1. Li2TaO3 (Immm): r2SCAN+rVV10 formation energy -2.61 eV per atom
2. NaPrSnSe3 (P3m1): r2SCAN+rVV10 (remark: 4f moments left out) net magnetic moment 0.00 μB per atom
3. BaTi2Ge2Te3 (Cmcm), spin-orbit: if heavy: Ziman's formula (on r2SCAN's electron-phonon coupling, with PBEsol's spin-orbit correction) rise of the phonon-limited resistivity with temperature at 300 K in r2SCAN, with any correction for spin-orbit coupling 0.378 % per K
4. wurtzite aluminum antimonide (P6_3mc): HSE06 calculated least direct gap 1.59 eV, density 4.21 g/cm³, energy above competing phases 7 meV/atom [lab value: AlSb (F-43m): smallest direct gap 2.3 eV (300 K), density 4.26 g/cm³ (300 K)]
5. NaDyF4 (P1): Boltzmann equation in r2SCAN share of the lattice thermal conductivity that is tunnelling between modes at 300 K by the Boltzmann equation in r2SCAN 23.00 %, ratio of the best direction's lattice thermal conductivity to the worst's at 300 K by the Boltzmann equation in r2SCAN 1.28, lattice thermal conductivity in its worst direction at 300 K by the Boltzmann equation in r2SCAN 1.93 W/(m K), mean width of the phonons, as a share of their frequency, in r2SCAN at 300 K 3.7 %, mean lattice thermal conductivity in r2SCAN at 300 K 2.15 W/(m K)
6. Mg4P6N12Te (P1): r2SCAN shear modulus 77 GPa, Young's modulus 188 GPa
7. HfSiO4 (I41/amd): HSE06 calculated band gap 7.24 eV [lab value: HfSiO4 (amorphous): band gap 6.0 eV]
8. HfTiNb4S18 (Pm): r2SCAN, from the optical spectrum plasma energy of the free electrons 4.52 eV